When Nb2Pd3 (Immm, orthorhombic) is calculated with SevenNet-0 (machine-learned potential), the E_f is -0.3 eV atom⁻¹.
When NaAgLiSb (P63mc, hexagonal) (ε_biax = -1% in the (0001) plane) is calculated with DFT (PBEsol), the elastic strain energy is 1.279 meV per atom and the ⟨σ_∥⟩ (tension positive) is -0.982 GPa.